Computed values

Y3RhGa3Sn2, (10-10) film, about 12 Å thick (on the ordered crystal's own axes), with Ge for the outermost Sn / optB86b-vdW / calculated band gap 0.00 eV
HfNb<sub>2</sub>TiO<sub>8</sub> (space group Cmm2, #35) / r²SCAN / calculated band gap 0.00 eV
Ta<sub>4</sub>V<sub>2</sub>MnCo<sub>5</sub> (space group Amm2, #38) / GGA-PBEsol / calculated band gap 0.00 eV
LiMnF<sub>4</sub> (space group P2<sub>1</sub>/c, #14), (010) slab, 4.6 Å thick layer / PBEsol+DMFT / calculated band gap 3.75 eV
Fe2Pd8Au, (001) film, about 12 Å thick (on the ordered crystal's own axes), with Ni for the outermost Pd / HSE / calculated band gap 0.00 eV
HgP<sub>2</sub> (space group P4<sub>3</sub>2<sub>1</sub>2, #96), (100) slab, 7.9 Å thick layer / HSE / calculated band gap 0.15 eV
La<sub>4</sub>In<sub>2</sub>O (space group I4/mmm, #139), (100) slab, 12.2 Å thick layer / MVS / calculated band gap 0.00 eV
Cu<sub>2</sub>Al<sub>2</sub>S<sub>3</sub>Te (space group C2, #5) / evGW0@r2SCAN / calculated band gap 2.08 eV
germylpotassium (space group P2<sub>1</sub>/m, #11) / LAK / calculated band gap 2.65 eV
NbIr3 (space group Pm-3m), (311) surface, 5.9 Å film / HSE / calculated band gap 0.00 eV
Sr<sub>2</sub>TeH<sub>2</sub> (space group I4/mmm, #139), (100) slab, 10.3 Å thick layer / r²SCAN / calculated band gap 0.00 eV
Rb2TiCl4Br2 (space group I4/mmm), (100) surface, 14.3 Å film / HSE / calculated band gap 3.17 eV
barium hydride nitride (space group P-3m1, #164), (11-20) slab, 7.7 Å thick layer / SCAN / calculated band gap 0.70 eV
PtGeS (space group Pca2<sub>1</sub>, #29) / HSEsol / calculated band gap 1.32 eV
melilite-type Be<sub>2</sub>Pr<sub>2</sub>GeO<sub>7</sub>, (100) slab, 3.8 Å thick layer / PBEsol+U+SOC (remark: not the ground state; doubtful: differences from other cells or methods may come from unequal k-meshes, smearings or other settings) / calculated band gap 3.67 eV
CaMgLaAg (space group P4mm, #99), (110) slab, 5.3 Å thick layer / r²SCAN / calculated band gap 0.00 eV
Mn<sub>2</sub>TiSe<sub>4</sub> (space group Cm, #8), (010) slab, 8.7 Å thick layer / HSE / calculated band gap 0.00 eV
Ti<sub>4</sub>Mo<sub>3</sub> (space group Cm, #8) / optPBE-vdW / calculated band gap 0.00 eV
Ta<sub>8</sub>Mo (space group I4/mmm, #139) / r2SCAN+rVV10+SOC / calculated band gap 0.00 eV
Sr<sub>2</sub>Pb<sub>4</sub>TeSe<sub>5</sub> (space group C2, #5) / GGA-PBEsol / calculated band gap 1.12 eV
LaAg<sub>5</sub>Zn<sub>7</sub> (space group C2, #5), (100) slab, 9.1 Å thick layer / HSE / calculated band gap 0.00 eV
YGe<sub>3</sub> (space group Cmcm, #63), (110) slab, 11.8 Å thick layer / HISS / calculated band gap 0.00 eV
Sr<sub>4</sub>PbS<sub>5</sub> (space group I4/mmm, #139), (100) slab, 6.3 Å thick layer / HISS / calculated band gap 0.74 eV
CaNi<sub>2</sub>Ga<sub>2</sub> (space group P4/nmm, #129), (100) slab, 8.2 Å thick layer / HSE / calculated band gap 0.00 eV